Simulation summary

Formula  Symmetry  Theory  Result
BiCu₂O₂(PO₄)  Pnma, orthorhombic  r²SCAN  highest phonon frequency 1136 cm-1; mean phonon frequency 395 cm-1; Debye temperature of the mean phonon frequency 758 K; widest phonon gap 269 cm-1; zero point energy 73.5 meV/atom; isochoric specific heat at 298 K 0.394 J/(g K)
TlAgTe  Pnma  r2SCAN+rVV10  mean on site force constant (Tl) 22 N/m; mean on site force constant (Ag) 39 N/m; mean on site force constant (Te) 71 N/m